Computed values

tetragonal P42/nmc HfO2 with Ni substituting 9.38% of the cation sites and charge-compensating vacancies on 4.69% of the O sites, fully relaxed, single Hf29Ni3O61 SQS / r2SCAN+rVV10 (remark: the tetragonal cell is distorted, and is tetragonal only on average) / volume per cation site: 32.43 Å3 / overall spin moment of the cell obtained from a parallel-spin initial guess: 6 μB
layered hexagonal (held flat) Al0.67Sc0.33N with compensating vacancies on 2.08% of the cation sites and compensating vacancies on 2.08% of the N sites, fully relaxed, single Al31Sc16N47 SQS / r2SCAN+rVV10 / volume per cation site: 21.90 Å3 / c/a lattice parameter ratio: 1.251
polar o-ZrO2 co-doped with cation-site La (6.25%) and anion-site H (3.12%), fully relaxed, single Zr30La2O62H2 SQS / r2SCAN+rVV10 / volume per cation site: 34.50 Å3 / average anion off-centring along the polar direction, relative to the fluorite sites: 0.280 Å
polar orthorhombic Hf0.5Zr0.5O2 (space group 29) with cation-site Sc at 12.5% and compensating O vacancies on 3.12% of the O sublattice, fully relaxed, single Hf14Zr14Sc4O62 SQS / r2SCAN+rVV10 / volume per cation site: 33.43 Å3 / average anion off-centring along the polar direction, relative to the fluorite sites: 0.218 Å